DFT-r2SCAN run on Ga4AlBN4Sb2 (Cm) finished: formation energy = -0.11 eV atom⁻¹
MACE-MPA-0 (machine-learned potential) run on CaIrO3 (R-3) finished: formation energy = -1.78 eV atom⁻¹